a Ge dangling bond (backed by two Si and one Ge) with P in place of the Ge near the interface of SiO2 on relaxed Si0.25Ge0.75(001), 1.4 Å into the Si0.25Ge0.75 from interface 1
functional: r²SCAN
remark: one site in one model; not checked against measurements
passivation reaction energy (negative if exothermic) exchanging atoms with black P and Ge (Fermi level at mid-gap of Si0.25Ge0.75): -1.02 eV